DFT results

compound, space group, case, method, remark, result
o-hafnia, #29, "pair made of a substitutional tantalum impurity at the hafnium site and a substitutional magnesium impurity at the hafnium site, charge -2, spin 1/2, about C1 symmetry, nucleus: Ta with 7 O at 1.94 to 2.40 Å, part of the defect and with the most spin", PBEsol on HSE06 geometries, "transition-metal guests' couplings missed their lab check; much of the isotropic part may be the PAW potential's error; the PAW potential made test molecules' isotropic parts too large; the electron may be partly the host's own; the orbital term is left out, and may be large; the isotropic part lacks core polarization", isotropic ¹⁸¹Ta hyperfine coupling a -234 MHz
α-cristobalite SiO2(101) with 4.9 single silanols per nm², -, "band of the symmetric N-C stretch of CH3 bonded to N (2 modes per cell) at the reacting site after the step O-H* + HfCp(NMe2)3 → O-Hf(C5H5)(NMe2)2* + HNMe2, 1.6 nm² cell", rev-vdW-DF2, such values missed their lab check in r2SCAN+rVV10; the product may have lower forms, harmonic wavenumber (intensity-weighted mean) 921 cm-1